Simulation summary

Compound  Space group  Method  Calculated band-gap energy [eV]
InGa2As3  P3m1  DFT-r2SCAN  0.3